crystal, space group, system, theory, remark, result
VCrCl6, -, "2D slab, uniaxially strained in-plane by +0.5%, normal to a shortest lattice vector", PET-OMat-S (machine-learned potential), -, strain energy 0.100 meV/atom; uniaxial stress (tension positive) 0.150 N/m
LiInO2 (lithium indate), "R-3m, No. 166", "ε_[0001] = -0.75%, uniaxial", PBE+D3(BJ), -, strain energy 0.253 meV/atom; uniaxial stress σ (positive in tension) -0.988 GPa
PtSe2, -, "sheet, +2.4% biaxial strain in its plane", PET-OMAD-S (machine-learned potential), -, strain energy 9.868 meV/atom; average in-plane stress (tensile positive) 1.635 N/m
rocksalt hafnium(IV) carbide, "Fm-3m, No. 225", "ε_[001] = -2%, uniaxial", PET-MAD-S 1.6 (machine-learned potential), -, strain energy 7.698 meV/atom; uniaxial stress σ (positive in tension) -10.23 GPa
Pt2Mo-type VNi2, "Immm, No. 71", "-1.5% biaxial strain in (100), no Poisson relaxation", MEAM (force field), doubtful: it relaxed to a cell whose proportions differ from the given one's by over 8%, strain energy 9.292 meV/atom; ⟨σ∥⟩ (tension positive) -8.496 GPa
Sb2Se2Te, -, "2D slab, in-plane strain: +3%, biaxial", MACE-MPA-0 (machine-learned potential), -, strain energy 10.96 meV/atom; average in-plane stress (tensile positive) 1.840 N/m
Pb2SnS2Te, "Immm, No. 71", "-4.5% biaxial strain in (001), no Poisson relaxation", DFT (PBE), -, strain energy 45.43 meV/atom; ⟨σ∥⟩ (tension positive) -6.117 GPa
MnFe2Ni9, "P4/mmm, No. 123", +0.75% isotropic strain within the (001) plane, MEAM (force field), -, strain energy 1.011 meV/atom; ⟨σ∥⟩ (tension positive) 1.897 GPa
ordered Si0.5Ge0.5, "Pmma, No. 51", +1.2% isotropic strain within the (100) plane, r²SCAN+rVV10, -, strain energy 3.823 meV/atom; ⟨σ∥⟩ (tension positive) 2.362 GPa
BiGe2SbS5, -, "2D slab, in-plane strain: +1.5%, biaxial", r2SCAN meta-GGA, -, strain energy 3.701 meV/atom; average in-plane stress (tensile positive) 2.617 N/m
HfGeSiN4, "Cm, No. 8", -1.2% isotropic strain within the (001) plane, DFT (PBE), -, strain energy 4.207 meV/atom; ⟨σ∥⟩ (tension positive) -4.908 GPa
ordered Sn0.5Ge0.25Si0.25, "Pmm2, No. 25", "ε_[001] = +1%, uniaxial", MACE-MPA-0 (machine-learned potential), -, strain energy 0.319 meV/atom; uniaxial stress σ (positive in tension) 0.361 GPa
WSSe, -, "2D slab, in-plane strain: +3%, biaxial", WC, -, strain energy 25.71 meV/atom; average in-plane stress (tensile positive) 4.469 N/m
Cs2LiGaH4F2, "C2/m, No. 12", "ε_[001] = -1%, uniaxial", PET-MAD-S 1.6 (machine-learned potential), -, strain energy 0.297 meV/atom; uniaxial stress σ (positive in tension) -0.561 GPa
TaVSi4, "P2, No. 3", +1% isotropic strain within the (100) plane, PET-OMAD-S (machine-learned potential), -, strain energy 3.455 meV/atom; ⟨σ∥⟩ (tension positive) 4.043 GPa
ordered Sn0.75Si0.25, "P3m1, No. 156", "ε_[0001] = -2.25%, uniaxial", GFN1-xTB (tight binding), -, strain energy 3.404 meV/atom; uniaxial stress σ (positive in tension) -1.438 GPa
TiMoN2, P-3m1, +3% uniaxial strain along [1-100], MACE-MPA-0 (machine-learned potential), -, strain energy 11.43 meV/atom; uniaxial stress σ (positive in tension) 11.95 GPa
cubic gallium monoarsenide, -, +3% isotropic strain within the (001) plane, bond-order (force field), -, strain energy 15.02 meV/atom; ⟨σ∥⟩ (tension positive) 3.444 GPa
TaMoCo2, "Cmmm, No. 65", strained +2.4% in shear between [001] and [100], DFT (PBE), -, strain energy 0.608 meV/atom; shearing stress (τ) 0.571 GPa
WGeSiO6, "P2, No. 3", -2% isotropic strain within the (001) plane, DFT (PBE), -, strain energy 5.902 meV/atom; ⟨σ∥⟩ (tension positive) -2.686 GPa
ordered Sn0.25Ge0.125Si0.625, "R3m, No. 160", -1% isotropic strain within the (100) plane, PET-OMat-S (machine-learned potential), -, strain energy 2.197 meV/atom; ⟨σ∥⟩ (tension positive) -1.454 GPa
GeSb2Te4 (GST-124), -, "2D slab, in-plane strain: +2%, biaxial", PET-OMat-S (machine-learned potential), -, strain energy 4.326 meV/atom; average in-plane stress (tensile positive) 1.452 N/m
ordered Cd0.6Hg0.4S0.4Te0.6, "Cm, No. 8", -3% isotropic strain within the (001) plane, Stillinger-Weber (force field), -, strain energy 12.11 meV/atom; ⟨σ∥⟩ (tension positive) -2.170 GPa
AuAg3, "Cmmm, No. 65", "ε_[001] = +3%, uniaxial", PET-OMat-S (machine-learned potential), -, strain energy 1.965 meV/atom; uniaxial stress σ (positive in tension) 1.149 GPa
ordered In0.5Ga0.5As, "R3m, No. 160", -1.5% isotropic strain within the (0001) plane, DFT (PBE), -, strain energy 4.534 meV/atom; ⟨σ∥⟩ (tension positive) -1.815 GPa
BN (boron nitride), "Fmm2, No. 42", "-3% [001] uniaxial strain, lateral dimensions fixed", GFN1-xTB (tight binding), -, strain energy 22.93 meV/atom; uniaxial stress σ (positive in tension) -27.05 GPa
CaNi2P2, "I4/mmm, No. 139", "ε_[001] = +3.6%, uniaxial", MACE-MPA-0 (machine-learned potential), -, strain energy 6.913 meV/atom; uniaxial stress σ (positive in tension) 3.911 GPa
Ba2NF, "P-3m1, No. 164", +1.5% isotropic strain within the (0001) plane, CHGNet 0.3.0 (machine-learned potential), -, strain energy 2.479 meV/atom; ⟨σ∥⟩ (tension positive) 0.963 GPa
TaAs (tantalum monoarsenide), "I4_1md, No. 109", +3% isotropic strain within the (110) plane, PET-OMat-S (machine-learned potential), -, strain energy 34.98 meV/atom; ⟨σ∥⟩ (tension positive) 10.04 GPa
Ru5Pt3, "P-6m2, No. 187", -2% isotropic strain within the (0001) plane, MACE-MPA-0 (machine-learned potential), -, strain energy 24.95 meV/atom; ⟨σ∥⟩ (tension positive) -14.39 GPa
Ca3Ag3P2As, "P-6, No. 174", "-3% [1-100] uniaxial strain, lateral dimensions fixed", DFT (PBEsol), -, strain energy 8.199 meV/atom; uniaxial stress σ (positive in tension) -4.501 GPa
CaCu5-type LaCo5, "P6/mmm, No. 191", -0.8% isotropic strain within the (11-20) plane, PET-OMat-S (machine-learned potential), -, strain energy 0.767 meV/atom; ⟨σ∥⟩ (tension positive) -1.144 GPa